{"formula": "HfNbZn4", "sg": "F-43m", "xc": "r2SCAN meta-GGA", "ε″ (interband, 0.5 eV)": 70, "ε″ (interband, 0.75 eV)": 45, "ε″ (interband, 1 eV)": 44, "ε″ (interband, 1.25 eV)": 29, "ε″ (interband, 1.5 eV)": 28, "ε″ (interband, 2 eV)": 18}